{"compound": "Ti3MoC4", "space_group": "C2/m", "method": "PET-OMat-S (machine-learned potential)", "remark": "without LO-TO splitting", "highest-frequency Γ mode without LO–TO splitting [1/cm]": 708}
{"compound": "CrZrCN", "space_group": "R3m", "method": "PET-OMat-S (machine-learned potential)", "remark": "not the ground state; without LO-TO splitting", "highest-frequency Γ mode without LO–TO splitting [1/cm]": 634}
{"compound": "Sr2AsCl", "space_group": "R-3m", "method": "PET-OMat-S (machine-learned potential)", "remark": "without LO-TO splitting", "highest-frequency Γ mode without LO–TO splitting [1/cm]": 159}
{"compound": "ZnRuBaP", "space_group": "P4/nmm", "method": "PET-OMAD-S (machine-learned potential)", "remark": "without LO-TO splitting", "highest-frequency Γ mode without LO–TO splitting [1/cm]": 380}
{"compound": "Mn2Fe2Co", "space_group": "Fmmm", "method": "r²SCAN", "remark": "doubtful: it relaxed to a cell whose proportions differ from the given one's by over 8%; without LO-TO splitting", "highest-frequency Γ mode without LO–TO splitting [1/cm]": 269}
{"compound": "ZrNb2MoN4", "space_group": "P3m1", "method": "GGA-PBEsol", "remark": "without LO-TO splitting", "highest-frequency Γ mode without LO–TO splitting [1/cm]": 653}
{"compound": "MoCa2O5", "space_group": "C2", "method": "PET-OMAD-S (machine-learned potential)", "remark": "without LO-TO splitting", "highest-frequency Γ mode without LO–TO splitting [1/cm]": 789}
{"compound": "SnIn5Au3", "space_group": "Imm2", "method": "GGA-PBEsol", "remark": "without LO-TO splitting", "highest-frequency Γ mode without LO–TO splitting [1/cm]": 143}
{"compound": "NiPdGeSi", "space_group": "Pmn2_1", "method": "GGA-PBEsol", "remark": "without LO-TO splitting", "highest-frequency Γ mode without LO–TO splitting [1/cm]": 347}
{"compound": "SnGe4S3Te2", "space_group": "R3m", "method": "GGA-PBEsol", "remark": "without LO-TO splitting", "highest-frequency Γ mode without LO–TO splitting [1/cm]": 241}
{"compound": "Sn3Sb2Se6", "space_group": "P-31m", "method": "GGA-PBEsol", "remark": "without LO-TO splitting", "highest-frequency Γ mode without LO–TO splitting [1/cm]": 175}
{"compound": "ZnCd2S2Te", "space_group": "Cm", "method": "Stillinger-Weber (force field)", "remark": "without LO-TO splitting", "highest-frequency Γ mode without LO–TO splitting [1/cm]": 423}
{"compound": "TiWNb2O8", "space_group": "Cmmm", "method": "GGA-PBEsol", "remark": "without LO-TO splitting", "highest-frequency Γ mode without LO–TO splitting [1/cm]": 688}
{"compound": "Ga2TeS", "space_group": "P6_3mc", "method": "rVV10", "remark": "without LO-TO splitting", "highest-frequency Γ mode without LO–TO splitting [1/cm]": 286}
{"compound": "PtSbAs", "space_group": "P213", "method": "GGA-PBEsol", "remark": "without LO-TO splitting", "highest-frequency Γ mode without LO–TO splitting [1/cm]": 239}
{"compound": "AuMgBa2", "space_group": "P4/mmm", "method": "GGA-PBEsol", "remark": "without LO-TO splitting", "highest-frequency Γ mode without LO–TO splitting [1/cm]": 146}